We ran HSE06 on the zirconium–yttrium complex (Zr_Hf–Y_Hf) in polar orthorhombic HfO2 [Pca21] (charge 0, spin 1/2, about C1 symmetry, nucleus: Y with 7 O at 2.15 to 2.43 Å, part of the defect, 4.67 Å from the atom with the most spin) (remark: the electron may be partly the host's own) and found that its site spin magnetisation (Voronoi-cell integration) is 0.004 electrons, its p-orbital spin population in the atom's PAW sphere is 0.006 electrons, its d-orbital spin population in the atom's PAW sphere is 0.001 electrons and its f-orbital spin population in the atom's PAW sphere is 0.002 electrons.
We ran PBEsol on the band of the O-H stretch of weakly hydrogen-bonded OH bonded to Si (the 2nd highest in wavenumber of 3 such; one mode per cell) at the reacting site after the step Hf-O-H* + TiCl4 → Hf-O-TiCl3* + HCl (earlier: HfCl4 binds at O-H and loses Cl as HCl, then H2O replaces the grafted group's Cl with OH, releasing HCl (three times)) on OH-terminated α-cristobalite SiO2(101) with 4.9 single Si-OH groups per nm² (simulation cell of 1.6 nm²) (remark: not checked against measurements; the product may have lower forms) and found that its IR intensity per cell with the field normal to the surface is 150 km/mol.